First-principles data

formula; system; functional; remark; solute-induced increase in specific grain boundary resistance [fΩ m²]; specific resistance [fΩ m²]; 1 − T̄ (T̄ = mean electron transmission probability) [%]; area-normalised Landauer conductance, G/A [×10¹⁵ S/m²]
Cl at the Σ7 (111) twist grain boundary in fcc Cu; substituting for Cu, 0.86 solute atoms per nm²; r²SCAN + Landauer transport; "this method missed its lab check on pure metals' clean boundaries; the solute changed the boundary's structure; may not be converged"; 0.071; 0.175; 16.3; 0.9339